Formula & System & Functional & Remark & Isotropic component of the ¹⁸³W hyperfine interaction [MHz] \\
\hline
baddeleyite-type HfO2 & complex of a substitutional W impurity at the Hf site and a substitutional Zr impurity at the Hf site, charge 0, spin 1, about C1 symmetry, nucleus: W with 7 O at 2.02 to 2.20 Å, part of the defect and with the most spin & PBEsol on HSE06 geometries & transition-metal guests' couplings missed their lab check; much of the isotropic part may be the PAW potential's error; the PAW potential made test molecules' isotropic parts too large; the orbital term is left out, and may be large; the isotropic part lacks core polarization & -108 \\